First-principles data

Calculations on NaCrTe2 [R-3m, rhombohedral] with HSE06 hybrid DFT yield an enthalpy of formation of -0.59 eV atom⁻¹. Calculations on Ca2Ta2O7 [C2/m, monoclinic] with M05-2X yield a calculated smallest valence-to-conduction band gap at the same k-point of 9.563 eV. With r2SCAN+D3(BJ), we obtain for Sc8SeS5Te6 [Pm] (remark: doubtful: the gap is so narrow that the bands may be crossed or inverted) a calculated bandgap energy of 0.04 eV. Calculations on orthorhombic perovskite CaZrO3 (+0.8% uniaxial deformation along [010]) with r2SCAN meta-GGA yield a calculated smallest valence-to-conduction band gap at the same k-point of 4.574 eV. Calculations on BiNbO4 [C2/c, monoclinic] with r2SCAN meta-GGA yield a hole conductivity effective mass (directional harmonic mean) of 0.756 mₑ. Calculations on C4H16Cl6N2Pt [Immm] (at 8 GPa) with HSE06+D3 yield a distance from carbon to the furthest atom in its first coordination sphere of 1.083 Å and a ΔV/V of -28.08 %. Calculations on CuAu-ordered Ga2PAs (biaxial ε∥ = +2%, (001) plane) with DFT (PBEsol) (remark: doubtful: the k-mesh, or the interpolation on it, may be too coarse) yield an average ε∞ of 12.81. Calculations on CdMnSe2 [Cm, monoclinic] (biaxial ε∥ = -0.8%, (001) plane) with PBE0 yield a maximum site-projected spin moment of 4.463 Bohr magnetons. Calculations on Sr3Ag2Zn2P4 [P-3m1, trigonal] with PET-OMat-S (machine-learned potential) (remark: without LO-TO splitting) yield a highest phonon wavenumber at q = 0 (without LO–TO splitting) of 281 cm^-1. With r2SCAN+D3(BJ), we obtain for C14H12N2S4 [P-1, triclinic] (pressure: 2 GPa) (remark: without LO-TO splitting) a highest phonon wavenumber at q = 0 (without LO–TO splitting) of 3244 cm^-1. Calculations on CuGa4AlTe8 [P-42m] with PET-OMat-S (machine-learned potential) yield a G_Hill of 17.74 GPa, a Young's modulus (Voigt–Reuss–Hill average) of 44.20 GPa, a single-crystal elastic constant C11 of 44.36 GPa, a single-crystal elastic constant C12 of 22.84 GPa, a single-crystal elastic constant C13 of 20.76 GPa and a single-crystal elastic constant C33 of 43.23 GPa. With HSE06 hybrid DFT, we obtain for MgPbP2 [I-42d, tetragonal] a calculated bandgap energy of 1.15 eV. With HSE06 hybrid DFT, we obtain for CuAuSn [I4/mmm, tetragonal] an average volume per atom of 18.3 Å^3/atom. With DFT (PBEsol), we obtain for La4TiPS2 [P2/m, monoclinic] an enthalpy of formation of -1.15 eV atom⁻¹. With HSE06 hybrid DFT, we obtain for Ca7Bi3O2 [I4/mmm, tetragonal] an average volume per atom of 25.5 Å^3/atom. Calculations on Cd5SnS5Se [Cm] with DFT (PBEsol) yield an effective mass of electrons of 0.35 mₑ. With DFT (PBEsol), we obtain for NiCu6In [P-6m2, hexagonal] a DOS near EF (about ±0.2 eV) of 0.417 states/eV per atom. Calculations on Hf2Zr4CoSn2 [Amm2, orthorhombic] with HISS yield a DOS near EF (about ±0.2 eV) of 0.494 states/eV per atom. Calculations on AgFe2GaTe4 [Aem2, orthorhombic] with PET-OMat-S (machine-learned potential) (remark: not the ground state) yield an enthalpy of formation of 0.02 eV atom⁻¹. Calculations on K2CO3 [P2_1/m, monoclinic] with DFT (PBEsol) yield a K-site bond length averaged over the 3 nearest neighbours of 2.673 Å. With DFT (PBEsol), we obtain for IrYF6 [R-3, rhombohedral] a theoretical density of 4.970 g/cm3, a mean nearest-neighbour distance of 2.016 Å and an Y-site bond length averaged over the 6 nearest neighbours of 2.159 Å. With r2SCAN meta-GGA, we obtain for Sb2Ga3As5 [Imm2] an effective mass of electrons of 0.19 mₑ. With HSE06 hybrid DFT, we obtain for AgBC4P4 [P-43m, cubic] an enthalpy of formation of 1.00 eV atom⁻¹. With WC, we obtain for CaPtP6 [C2/m, monoclinic] a calculated smallest valence-to-conduction band gap at the same k-point of 0.621 eV. With MS-B86bl, we obtain for CrMn2Pd [Fm-3m, cubic] an average volume per atom of 15.6 Å^3/atom. With DFT (PBEsol), we obtain for VMnFeGa [F-43m, cubic] (ε = +3.6% along [111], all other strain components zero) a DOS near EF (about ±0.2 eV) of 0.702 states/eV per atom, an average Fermi velocity of 1.858 10⁵ m/s, a spin polarisation near the Fermi level of -85.18 %, a maximum site-projected spin moment of 0.879 Bohr magnetons, a spin-orbit-induced magnetic anisotropy energy (positive for an easy axis) of 0.005 meV atom⁻¹ and a magnetocrystalline anisotropy energy density (positive for an easy axis) of 0.068 MJ/m³. Calculations on Ti3MoAl2 [Cmmm, orthorhombic] (biaxial ε∥ = -3%, (100) plane) with EAM (force field) yield a total energy per atom referenced to zero strain of 18.79 meV atom⁻¹ and a mean biaxial stress (tension positive) of -6.039 GPa. Calculations on Sc2MnAgC [P4/mmm, tetragonal] with DFT-LDA (remark: not the ground state; doubtful) yield a lowest ω_opt(Γ) (< 0 if imaginary) of 104.0 cm^-1. Calculations on Zn2Sb2O7 [C2/m, monoclinic] (-1.2% uniaxial deformation along [001]) with r2SCAN meta-GGA (remark: doubtful: the cell may not be fully relaxed) yield a hole conductivity effective mass (directional harmonic mean) of 2.607 mₑ and a total energy per atom referenced to zero strain of 0.187 meV atom⁻¹. Calculations on Y2Mn3CoSn4 [P-4m2, tetragonal] with PET-OMat-S (machine-learned potential) yield a lowest ω_opt(Γ) (< 0 if imaginary) of -37.36 cm^-1. With DFT-LDA, we obtain for Mg3ZnSeTe3 [P3m1, trigonal] a calculated smallest valence-to-conduction band gap at the same k-point of 1.332 eV. Calculations on Be2Zn5S5Se2 [R3m] with DFT (PBEsol) yield a hole conductivity effective mass (directional harmonic mean) of 0.390 mₑ.